Calculated properties

gaseous SiH(N(CH3)2)2(SCH3) by ωB97X-D3(BJ) → dipole moment 1.46 D
gaseous Ti(N(CH3)2)2Cl by ωB97X-D3(BJ) → dipole moment 3.63 D
gaseous W(CH3)3(NH2)3 by ωB97X-D3(BJ) → dipole moment 2.34 D
gaseous MoCl3F3 by ωB97X-D3(BJ) → dipole moment 0.94 D
gaseous Mo((CH3)3CNH)((CH3)3CN)(N(CH3)2)2Cl by ωB97X-D3(BJ) → dipole moment 4.57 D
gaseous Cr(NH2O)(OH)Cl2 by ωB97X-D3(BJ) → dipole moment 4.91 D
gaseous MoO(CH3O)(acac)2(OH), acac: acetylacetonate by ωB97X-V → dipole moment 5.29 D
gaseous Ir(CH3S)(CO)2 by ωB97X-D3(BJ) → dipole moment 2.62 D
gaseous CoH(CH3)(CO)3 by ωB97X-D3(BJ) (remark: a species has a lower, rearranged form) → dipole moment 1.14 D
gaseous NiBrCl by ωB97X-D3(BJ) → dipole moment 0.29 D